DFT results

compound & symmetry & case & functional & remark & heat of solution with respect to the pure elemental solute [eV] \\
\hline
Ti3Te4 & C2/m & dilute Ir solute & r2SCAN+rVV10 & it replaces Te; with a chemical potential of -1.14 eV for the replaced atom & 0.97 \\
Ce3In & Pm-3m, #221 & dilute Cu dopant & r2SCAN & it replaces Ce; with a chemical potential of -0.15 eV for the replaced atom & 0.76 \\
GaHfRh & P-62m, #189 & dilute Cu dopant & r2SCAN & it replaces Rh; with a chemical potential of -1.41 eV for the replaced atom & -0.36 \\
AgPbTb & P63mc, #186 & dilute Mg dopant & r2SCAN & it replaces Tb; with a chemical potential of -1.61 eV for the replaced atom & 0.01 \\
GeSi7Ti4 & I212121, #24 & dilute As dopant & r2SCAN & it replaces Ge; with a chemical potential of 0.0 eV for the replaced atom & -0.39 \\
Si2Y & P6/mmm, #191 & dilute P dopant & r2SCAN & it replaces Si; with a chemical potential of 0.0 eV for the replaced atom & -0.35 \\
Al4Sr & I4/mmm, #139 & dilute Sn dopant & r2SCAN & it replaces Al; with a chemical potential of -0.2 eV for the replaced atom & -0.15 \\
Ni3P-type GeTa3 & - & dilute Se dopant & r2SCAN & it replaces Ge; with a chemical potential of -1.24 eV for the replaced atom & -0.87 \\
NiPt3 & P4/mmm, #123 & dilute Si dopant & r2SCAN & it replaces Ni; with a chemical potential of -0.31 eV for the replaced atom & -1.90 \\
HfN2Ti & P4/mmm, #123 & dilute Mn dopant & r2SCAN & it replaces Ti; with a chemical potential of -2.13 eV for the replaced atom & 0.03 \\
Pt2Sn3 & P63/mmc & dilute Si solute & r2SCAN & it replaces Sn; with a chemical potential of -0.13 eV for the replaced atom & -0.07 \\
LaIrIn2 & Cmcm & dilute Mn solute & r2SCAN & it replaces In; with a chemical potential of -0.48 eV for the replaced atom & -0.05 \\
orthorhombic GeNi & Pnma, #62 & dilute Ca dopant & r2SCAN & it replaces Ge; with a chemical potential of -0.23 eV for the replaced atom & 0.41 \\
AsNb & I41md, #109 & dilute Mo dopant & r2SCAN & it replaces Nb; with a chemical potential of -1.35 eV for the replaced atom & -0.19 \\
YNi12B6 & R-3m & dilute Co solute & r2SCAN & it replaces Ni; with a chemical potential of -0.29 eV for the replaced atom & -0.06 \\
Nb3Si2 & P4/mbm, #127 & dilute Ti dopant & r2SCAN & it replaces Nb; with a chemical potential of -1.0 eV for the replaced atom & -1.53 \\